tetragonal Ni8Sn (space group I4/mmm), -1.5% biaxial strain in the (001) plane | SevenNet-l3i5 (machine-learned potential) | lowest optical phonon frequency at Γ (imaginary shown as negative): 110.7 cm-1
gamma′-Ni3Al (space group Pm-3m) | vdW-DF2 | lowest optical phonon frequency at Γ (imaginary shown as negative): 169.7 cm-1